DFT results

Crystal; System; Theory; Remark; σ_MT(E = 100 eV) [Å²]; σ_MT(E = 300 eV) [Å²]; σ_MT(E = 1000 eV) [Å²]
neutral Li atom interacting with a neutral Be atom in vacuum; lowest electronic state found, classical scattering by the repulsive part of the potential, by centre-of-mass energy; scalar-relativistic CCSD(T); not checked against measurements; 0.693; 0.270; 0.0692